First-principles data

Task: estimate the rev-vdW-DF2 result for SiH3Cl on CoSi2(111), Si termination, precovered with 3.4 (EtCp) per nm² (simulation cell of 1.49 nm² in the surface plane) (remark: this method missed its lab check on clean surfaces; the layer has a lower arrangement that the search missed; the clean surface's cell may differ in width).
Answer: change in adsorption energy relative to the clean surface (positive = weaker binding) -0.05 eV

Q: What does optB88-vdW//rev-vdW-DF2 give for single I atom adsorbed on Rh(111) with 1.3 preadsorbed hexafluoroacetylacetonate ligands per nm² (1.57 nm² cell, hfac: hexafluoroacetylacetonate) (remark: the same calculation in rev-vdW-DF2 missed its lab check on clean surfaces; the clean surface's cell may differ in width)?
A: The change in adsorption energy relative to the clean surface (positive = weaker binding) is -0.11 eV.

Q: What does rev-vdW-DF2 give for AlCl3 adsorbed on Al-terminated RuAl(100) precovered with 1.9 chd per nm² (1.61 nm² cell, chd: 1,3-cyclohexadiene) (remark: this method missed its lab check on clean surfaces; the clean surface's cell may differ in width)?
A: The change in adsorption energy relative to the clean surface (positive = weaker binding) is -0.16 eV.

Task: estimate the r²SCAN+rVV10//rev-vdW-DF2 result for SiH3SiHSiH3 on Si-terminated C54 TiSi2(111) with preadsorbed CH3 (10.3 nm⁻²) (simulation cell of 1.36 nm² in the surface plane) (remark: the same calculation in rev-vdW-DF2 missed its lab check on clean surfaces; the surface itself rearranges; the layer has a lower arrangement that the search missed; may include a further rebuilding of the surface; it binds differently on the clean surface).
Answer: change in adsorption energy relative to the clean surface (positive = weaker binding) 1.75 eV

Task: estimate the r²SCAN+rVV10//rev-vdW-DF2 result for adsorbed N2H4 on Ru(10-15) bearing 1.2 preadsorbed 2,4-dimethylpentadienyl (dmpd) groups per nm² (1.69 nm² cell, dmpd: 2,4-dimethylpentadienyl) (remark: the same calculation in rev-vdW-DF2 missed its lab check on clean surfaces; the clean surface's cell may differ in width).
Answer: change in adsorption energy relative to the clean surface (positive = weaker binding) 0.48 eV

Task: estimate the r²SCAN+rVV10//rev-vdW-DF2 result for CH2CH2I(ads) on O-precovered Mo(110) with an O areal density of 10.7 × 10^14 cm⁻² (simulation cell of 1.12 nm² in the surface plane) (remark: the same calculation in rev-vdW-DF2 missed its lab check on clean surfaces; the layer rearranges into a higher form than its reference, and a lower one may exist; an adsorbed state may be short-lived; the layer has a lower arrangement that the search missed).
Answer: change in adsorption energy relative to the clean surface (positive = weaker binding) -0.04 eV

Q: What does RPBE//rev-vdW-DF2 give for (CH3)3CNH2 on the hfac-covered Ir(111) surface (1.9 hfac nm⁻²) (1.61 nm² cell, hfac: hexafluoroacetylacetonate) (remark: the same calculation in rev-vdW-DF2 missed its lab check on clean surfaces; the clean surface's cell may differ in width)?
A: The change in adsorption energy relative to the clean surface (positive = weaker binding) is 0.59 eV.

Q: What does rev-vdW-DF2 give for SiHI2 adsorbed on Si-terminated Mo3Si(110) precovered with 14.8 F per nm² (simulation cell of 1.35 nm² in the surface plane) (remark: this method missed its lab check on clean surfaces; the surface itself rearranges; the layer rearranges into a higher form than its reference, and a lower one may exist; an adsorbed state may be short-lived; the layer has a lower arrangement that the search missed; may include a further rebuilding of the surface)?
A: The change in adsorption energy relative to the clean surface (positive = weaker binding) is 1.88 eV.

Task: estimate the RPBE//rev-vdW-DF2 result for SiH3SiH2 adsorbed on Co/Si-terminated CoSi(100) precovered with 2.6 acac per nm² (1.56 nm² cell, acac: acetylacetonate) (remark: the same calculation in rev-vdW-DF2 missed its lab check on clean surfaces; the clean surface's cell may differ in width).
Answer: change in adsorption energy relative to the clean surface (positive = weaker binding) 1.43 eV

Q: What does RPBE//rev-vdW-DF2 give for SiH2I2 on the Si-terminated IrSi(011) surface (axes b < a < c) with a precoverage of 8.9 Cl per nm² (simulation cell of 1.57 nm² in the surface plane) (remark: the same calculation in rev-vdW-DF2 missed its lab check on clean surfaces; it may split as it lands; an adsorbed state may be short-lived; it binds differently on the clean surface)?
A: The change in adsorption energy relative to the clean surface (positive = weaker binding) is -0.02 eV.

Task: estimate the RPBE//rev-vdW-DF2 result for CoCl_ad on the CoAl(110) facet terminated by both Al and Co in the presence of 14.3 preadsorbed aluminum atoms per nm² (simulation cell of 0.91 nm² in the surface plane) (remark: the same calculation in rev-vdW-DF2 missed its lab check on clean surfaces; the surface itself rearranges; an adsorbed state may be short-lived; the program warned about an electronic state).
Answer: change in adsorption energy relative to the clean surface (positive = weaker binding) -0.39 eV

Q: What does optB88-vdW//rev-vdW-DF2 give for TaI5/Al3Ta(110) (Al-terminated, Al precoverage 17.2 nm⁻²) (simulation cell of 1.4 nm² in the surface plane) (remark: the same calculation in rev-vdW-DF2 missed its lab check on clean surfaces; the surface itself rearranges; an adsorbed state may be short-lived)?
A: The change in adsorption energy relative to the clean surface (positive = weaker binding) is 0.33 eV.